Calculated properties

HSE06 gives TaMoVCrC2 (space group Pm) (1 + 1 superlattice) a DOS near EF (about ±0.4 eV) of 0.466 states/eV per atom.

PBEsol predicts that NiY (space group #194) has a DOS near EF (about ±0.4 eV) of 0.651 states/eV per atom.

r2SCAN+rVV10 predicts that Bi₂Se₃Sn₂Te₃ (space group #6) (1/1 superlattice) has a DOS near EF (about ±0.4 eV) of 0.372 states/eV per atom.

MS0 predicts that rock-salt CdO has a DOS near EF (about ±0.4 eV) of 0.239 states/eV per atom.

WC gives AgAuCuI₄ (space group #82) a DOS near EF (about ±0.4 eV) of 0.674 states/eV per atom.

PBEsol gives GeMo₂SiTi₂ (space group #99) a DOS near EF (about ±0.4 eV) of 0.853 states/eV per atom.

HSE06 predicts that AsHf₄PSc₂ (space group #38) (1/1 superlattice) has a DOS near EF (about ±0.4 eV) of 0.600 states/eV per atom.

LDA gives ordered Ir₂Si₀.₅Ge₀.₅ (space group #26) (1/1 superlattice) a DOS near EF (about ±0.4 eV) of 0.538 states/eV per atom.